Computed values

crystal	case	method	remark	Fermi level, counted upwards from the conduction band minimum, at which the ion takes two electrons and parts into a neutral O vacancy and a distant ion (charge +1) [eV]
F occupying the oxygen site in underdense a-InGaZnO<sub>4</sub> (ρ = 4.75 g cm⁻³)	O site with d(O–Ga) = 1.80 Å and d(O–Zn) = 1.91, 2.10 Å in the defect-free cell	HSE06 (relaxed in HSE06)	a learned potential made the glass; not checked against measurements; one site in one model	0.08